Simulation summary

Calculations on tetragonal Ta₂Fe₄ZnSi [P4/mmm] with r2SCAN+rVV10, Reuss's bound at 300 K yield a bulk modulus in the Reuss approximation at room temperature from the r2SCAN meta-GGA of 252.8 GPa.
With r2SCAN, Reuss's bound at 300 K, we obtain for orthorhombic Hf₈Ti₃Ta₅Al₁₂ [Cmm2] a bulk modulus in the Reuss approximation at room temperature from the r2SCAN meta-GGA of 136.5 GPa.
Calculations on Hf3TiAl3 [P6mm] with r2SCAN, Reuss's bound at 300 K yield a bulk modulus in the Reuss approximation at room temperature from the r2SCAN meta-GGA of 119.5 GPa.
With r2SCAN, Reuss's bound at 300 K, we obtain for hexagonal Ti₃MnB₈ [P6/mmm] a bulk modulus in the Reuss approximation at room temperature from the r2SCAN meta-GGA of 231.6 GPa.
With r2SCAN, Reuss's bound at 300 K, we obtain for tetragonal FeAl₄N₅ [I-4] a bulk modulus in the Reuss approximation at room temperature from the r2SCAN meta-GGA of 198.1 GPa.
With r2SCAN, Reuss's bound at 300 K, we obtain for antiperovskite Co₃SnC a bulk modulus in the Reuss approximation at room temperature from the r2SCAN meta-GGA of 204.5 GPa.
Calculations on ScVCrGa [F-43m] with r2SCAN, Reuss's bound at 300 K yield a bulk modulus in the Reuss approximation at room temperature from the r2SCAN meta-GGA of 85.5 GPa.
Calculations on Dy5Mg24 [I-43m] with r2SCAN, Reuss's bound at 300 K yield a bulk modulus in the Reuss approximation at room temperature from the r2SCAN meta-GGA of 39.3 GPa.